{"formula": "SiH3 adsorbed on Ir(111) precovered with 1.9 hfac per nm²", "case": "1.61 nm² cell, hfac: hexafluoroacetylacetonate", "xc": "rev-vdW-DF2", "remark": "this method missed its lab check on clean surfaces; a bond is so stretched that an adsorbate may be little more than its pieces; an adsorbed state may be short-lived", "formation energy (against SiH4(g) and H2(g)) [eV]": -1.59}